Within r²SCAN, CaY2H6 (Immm) is found to have an enthalpy of formation of -0.74 eV atom⁻¹.
the (110) CuHg2AlS4 surface (I-4) was studied in r²SCAN, where its surface energy equals 0.54 J/m².
Ti3W4B8 (P42mc) was studied in r²SCAN, where its ρ equals 10.79 g/cm^3, its energy relative to competing phases equals 20 meV/atom, its crystal binding energy relative to isolated atoms equals 7.12 eV atom⁻¹ and its N(EF) equals 0.25 per eV per atom.
AlCrGeSe5 (P-1) was studied in r2SCAN+rVV10, where its enthalpy of formation equals -0.55 eV atom⁻¹.